alpha-quartz silica (P3<sub>2</sub>21), As<sub>Si</sub>, charge -1, atom: O with 1 Si at 1.61 Å and 1 As at 1.83 Å, 1.8 Å from the defect
functional: PBEsol ΔSCF on r²SCAN geometries
remark: such values missed their lab check
core-level O 1s binding-energy shift (relative to the perfect crystal): -2.09 eV

tetragonal rutile tin dioxide, Ga<sub>Sn</sub>-Sb<sub>Sn</sub> complex, charge 0, atom: O with 1 Sb at 1.98 Å, 1 Ga at 2.08 Å and 1 Sn at 2.08 Å, 2.0 Å from the defect
functional: HSE06 ΔSCF on r²SCAN geometries
remark: such values missed their lab check
core-level O 1s binding-energy shift (relative to the perfect crystal): 0.05 eV

IGZO (InGaZnO<sub>4</sub>) (P2/m), H<sub>i</sub>-O<sub>i</sub> complex, Ga and Zn ordered in rows, charge +1, on the O site with 1 Ga at 1.94 Å and 3 In at 2.21 to 2.23 Å, atom: O with 1 H at 0.99 Å, 2 Ga at 2.00 to 2.02 Å, 1 Zn at 2.16 Å and 1 O at 2.57 Å, 1.0 Å from the defect
functional: HSE06 ΔSCF on r²SCAN geometries
remark: such values missed their lab check
core-level O 1s binding-energy shift (relative to the same site in the perfect crystal): 2.31 eV
core-level O 1s binding-energy shift (relative to the mean over O's sites in the perfect crystal): 2.58 eV

monoclinic zirconia, Va<sub>O</sub>-H<sub>i</sub> complex, charge +1, on the O site with 3 Zr at 2.05 to 2.16 Å, atom: O with 4 Zr at 2.14 to 2.33 Å, 2.4 Å from the defect
functional: PBEsol ΔSCF on r²SCAN geometries
remark: such values missed their lab check; the H fills the vacancy
core-level O 1s binding-energy shift (relative to the same site in the perfect crystal): 0.38 eV
core-level O 1s binding-energy shift (relative to the mean over O's sites in the perfect crystal): 0.60 eV